Calculated properties

Q: What does PBEsol give for a (001)-oriented La2 O6 S1 surface (No. 15) (d<sub>slab</sub> = 7.9 Å)?
A: The γ<sub>surf</sub> is 0.8 J/m2.

Task: estimate the WC result for the (11-20) surface of HfSiC2 (R3m) (9.9 Å film) (remark: doubtful: it includes the strain energy of another functional's geometry).
Answer: γ<sub>surf</sub> 1.7 J/m2

Q: What does PBE+D3 give for a (10-10)-oriented stage-1 LiC<sub>6</sub> surface (d<sub>slab</sub> = 3.7 Å) (remark: doubtful: it includes the strain energy of another functional's geometry)?
A: The γ<sub>surf</sub> is 3.8 J/m2.

Task: estimate the PBE result for a (10-10)-oriented wurtzite ZnO surface (No. 186) (d<sub>slab</sub> = 11.2 Å).
Answer: γ<sub>surf</sub> 1.1 J/m2

Q: What does SevenNet-l3i5+D3(BJ) (machine-learned potential) give for a (010)-oriented Cd1 O3 Pd1 surface (No. 9) (d<sub>slab</sub> = 21.3 Å)?
A: The γ<sub>surf</sub> is 0.6 J/m2.

Q: What does PBEsol give for a (001)-oriented B1 CdSe surface (d<sub>slab</sub> = 17.2 Å) (remark: doubtful: it includes the strain energy of another functional's geometry)?
A: The γ<sub>surf</sub> is 0.3 J/m2.

Task: estimate the PBE result for a (10-10)-oriented δ′-NbN surface (d<sub>slab</sub> = 7.7 Å).
Answer: γ<sub>surf</sub> 2.1 J/m2

Q: What does revPBE give for a (110)-oriented rutile HfO<sub>2</sub> surface (d<sub>slab</sub> = 10.4 Å) (remark: doubtful: it includes the strain energy of another functional's geometry)?
A: The γ<sub>surf</sub> is 1.0 J/m2.

Q: What does PET-OMat-S (machine-learned potential) give for a (11-20)-oriented Al1 C2 Cd1 Ti4 surface (No. 187) (d<sub>slab</sub> = 4.6 Å)?
A: The γ<sub>surf</sub> is 2.1 J/m2.

Task: estimate the SevenNet-l3i5 (machine-learned potential) result for a (100)-oriented C1 Hf4 N1 surface (No. 65) (d<sub>slab</sub> = 11.3 Å).
Answer: γ<sub>surf</sub> 1.5 J/m2

Q: What does revPBE give for a (100)-oriented As2 Ga3 P1 surface (No. 44) (d<sub>slab</sub> = 6.0 Å) (remark: doubtful: it includes the strain energy of another functional's geometry)?
A: The γ<sub>surf</sub> is 0.6 J/m2.

Q: What does r²SCAN+rVV10 give for a (100)-oriented Co1 Ge1 Ni1 Si1 surface (No. 4) (d<sub>slab</sub> = 13.7 Å) (remark: doubtful: it includes the strain energy of another functional's geometry)?
A: The γ<sub>surf</sub> is 1.3 J/m2.

Q: What does PBEsol give for a (100)-oriented ordered GaAs<sub>0.2</sub>Sb<sub>0.8</sub> surface (No. 82) (d<sub>slab</sub> = 14.3 Å)?
A: The γ<sub>surf</sub> is 0.7 J/m2.

Q: What does PET-OMat-S (machine-learned potential) give for a (11-20)-oriented ordered CdSe<sub>0.5</sub>Te<sub>0.5</sub> surface (No. 156) (d<sub>slab</sub> = 6.7 Å)?
A: The γ<sub>surf</sub> is 0.2 J/m2.

Task: estimate the r²SCAN+rVV10 result for the (11-20) surface of PbCdSSe (R3m) (8.3 Å film).
Answer: γ<sub>surf</sub> 0.4 J/m2

Q: What does PBE give for a (11-20)-oriented ferroelectric LiTaO<sub>3</sub> surface (d<sub>slab</sub> = 5.2 Å)?
A: The γ<sub>surf</sub> is 0.9 J/m2.

Q: What does LDA give for a (010)-oriented ordered NiGe<sub>0.5</sub>Si<sub>0.5</sub> surface (No. 11) (d<sub>slab</sub> = 8.4 Å)?
A: The γ<sub>surf</sub> is 2.1 J/m2.

Q: What does PET-OMat-S (machine-learned potential) give for a (10-10)-oriented C2 Nb1 V1 surface (No. 166) (d<sub>slab</sub> = 3.6 Å)?
A: The γ<sub>surf</sub> is 2.5 J/m2.

Q: What does PBE give for the (100) surface of Co2HfSi2 (I4/mmm) (3.7 Å film) (remark: doubtful: it includes the strain energy of another functional's geometry)?
A: The γ<sub>surf</sub> is 2.3 J/m2.

Q: What does WC give for a (010)-oriented Co1 Fe3 surface (No. 65) (d<sub>slab</sub> = 8.1 Å) (remark: doubtful: it includes the strain energy of another functional's geometry)?
A: The γ<sub>surf</sub> is 2.7 J/m2.

Q: What does RPBE give for the (100) surface of Ni2InSb (Pmn21) (5.7 Å film)?
A: The γ<sub>surf</sub> is 1.1 J/m2.

Q: What does PBEsol give for a (010)-oriented orthorhombic Mo<sub>2</sub>C surface (d<sub>slab</sub> = 12.0 Å)?
A: The γ<sub>surf</sub> is 3.4 J/m2.

Q: What does r2SCAN give for the (111) surface of pyrite-type PtSb2 (Pa-3) (11.2 Å film) (remark: doubtful: it includes the strain energy of another functional's geometry)?
A: The γ<sub>surf</sub> is 1.1 J/m2.

Q: What does PET-MAD-S 1.6 (machine-learned potential) give for the (010) surface of C54 TiSi2 (Fddd) (4.1 Å film)?
A: The γ<sub>surf</sub> is 2.0 J/m2.